Computed values

At the a collision-limit estimate on PBE0-D3(BJ) level, the gas-phase reaction AlEt3(NH2Me) → AlEt3 + MeNH2 (remark: not checked against measurements) shows a log₁₀ of the upper-bound high-pressure-limit rate coefficient in s⁻¹ at 200 °C of 6.1, a log₁₀ of the upper-bound high-pressure-limit rate coefficient in s⁻¹ at 300 °C of 8.2 and a log₁₀ of the upper-bound high-pressure-limit rate coefficient in s⁻¹ at 400 °C of 9.7.